Simulation summary

Compound & Symmetry & System & Method & Remark & Result \\
\hline
Sc & P63/mmc & (10-11) slab, 17.6 Å slab, relaxed in the 1×1 cell, cut between atomic planes 2.10 Å apart, for the Sc atom 0.40 Å below the outermost atom & r²SCAN & a lower, probably false magnetic state was set aside & outward displacement from the ideal bulk position -0.13 angstrom; in-plane shift Δr_∥ from the bulk lattice site 0.02 angstrom; minimum Sc-Sc distance 3.143 angstrom \\
Ni & Fm-3m & type A step (close-packed edge, {100}-type riser) between (111) terraces, unreconstructed, one layer high, from the vicinal (335) surface with terraces 7.8 Å wide, mean over the Ni atoms with 9 neighbours within 2.94 Å & PBEsol & - & atomic shift from the bulk-truncated position perpendicular to the vicinal plane (positive toward the vacuum) -0.03 angstrom; average relative bond-length change Δd/d_bulk -0.8 %; mean energy of the filled d states (E_F set to zero) -1.85 eV; local magnetic moment 0.69 Bohr magnetons \\
Ti & P63/mmc & (10-11) slab, 15.6 Å slab, relaxed in the 1×1 cell, cut between atomic planes 1.86 Å apart, for the Ti atom 2.12 Å below the outermost atom & r²SCAN & in r2SCAN the structure is unstable, or nearly so, even before it's strained; r2SCAN probably overstates the clean faces' magnetism & outward displacement from the ideal bulk position 0.01 angstrom; in-plane shift Δr_∥ from the bulk lattice site 0.02 angstrom; minimum Ti-Ti distance 2.799 angstrom; local magnetic moment 0.12 Bohr magnetons \\
Hf & P63/mmc & (10-11) slab, 17.0 Å slab, relaxed in the 1×1 cell, cut between atomic planes 2.02 Å apart, for the outermost Hf atom & r²SCAN & r2SCAN probably overstates the clean faces' magnetism & outward displacement from the ideal bulk position -0.09 angstrom; in-plane shift Δr_∥ from the bulk lattice site 0.02 angstrom; partial charge from Bader analysis -0.36 e; minimum Hf-Hf distance 3.04 angstrom; local magnetic moment 0.19 Bohr magnetons \\
SiO2 & P42/mnm & (001) slab, rutile-type structure, 16.0 Å slab, relaxed in the 1×1 cell, cut between atomic planes 1.33 Å apart, with Si and O outermost on both sides, for the outermost O atom & r²SCAN & may depend on the slab's thickness & outward displacement from the ideal bulk position 0.13 angstrom; in-plane shift Δr_∥ from the bulk lattice site 0.19 angstrom; partial charge from Bader analysis -1.57 e; shortest oxygen-silicon distance 1.656 angstrom \\
AlSb & F-43m & (111) slab, 21.4 Å slab, relaxed in the 1×1 cell, cut between atomic planes 2.67 Å apart, with Al outermost on one side and Sb on the other, on the side cut with Al outermost, for the outermost Sb atom & r²SCAN & the clean faces are a reconstruction, which may need heat to form; may depend on the slab's thickness & outward displacement from the ideal bulk position 0.11 angstrom; in-plane shift Δr_∥ from the bulk lattice site 0.01 angstrom; partial charge from Bader analysis -1.59 e; shortest antimony-aluminum distance 2.719 angstrom; local magnetic moment 0.03 Bohr magnetons \\
HfB2 & P6/mmm & (0001) slab, AlB2-type structure, 17.4 Å slab, relaxed in the 1×1 cell, cut between atomic planes 1.74 Å apart, with B outermost on one side and Hf on the other, on the side cut with Hf outermost, for the outermost Hf atom & r²SCAN & r2SCAN probably overstates the clean faces' magnetism & outward displacement from the ideal bulk position -0.04 angstrom; in-plane shift Δr_∥ from the bulk lattice site 0.00 angstrom; partial charge from Bader analysis 0.94 e; shortest hafnium-boron distance 2.469 angstrom; local magnetic moment 0.52 Bohr magnetons \\
W & Im-3m & [0-11] step (for a miscut toward (100)) on the (211) surface, unreconstructed, one layer high, from the vicinal (411) surface with terraces 4.6 Å wide, for the W atom with 13 neighbours within 3.28 Å & PBEsol & - & atomic shift from the bulk-truncated position perpendicular to the vicinal plane (positive toward the vacuum) 0.04 angstrom; average relative bond-length change Δd/d_bulk -0.4 %; mean energy of the filled d states (E_F set to zero) -3.01 eV \\
BeSe & F-43m & (111) slab, 20.9 Å slab, relaxed in the 1×1 cell, cut between atomic planes 2.24 Å apart, with Be outermost on one side and Se on the other, on the side cut with Se outermost, for the outermost Se atom & r²SCAN & may depend on the slab's thickness & outward displacement from the ideal bulk position 0.10 angstrom; in-plane shift Δr_∥ from the bulk lattice site 0.00 angstrom; partial charge from Bader analysis -1.27 e; shortest selenium-beryllium distance 2.264 angstrom; local magnetic moment 0.04 Bohr magnetons \\
Ta & Im-3m & kink in the [001]-directed step bounding the (110) terrace, unreconstructed, from the vicinal (10 5 -1) surface with kinks 8.2 Å apart and terraces 7.0 Å wide, for the Ta atom with 8 neighbours within 3.41 Å & PBEsol & - & atomic shift from the bulk-truncated position perpendicular to the vicinal plane (positive toward the vacuum) -0.29 angstrom; average relative bond-length change Δd/d_bulk -3.9 %; mean energy of the filled d states (E_F set to zero) -1.59 eV \\
Rh & Fm-3m & step edge parallel to [001] between (110) terraces, unreconstructed, one layer high, from the vicinal (650) surface with terraces 14.7 Å wide, mean over the Rh atoms with 7 neighbours within 3.20 Å & PBEsol & - & atomic shift from the bulk-truncated position perpendicular to the vicinal plane (positive toward the vacuum) -0.12 angstrom; average relative bond-length change Δd/d_bulk -2.1 %; mean energy of the filled d states (E_F set to zero) -2.40 eV \\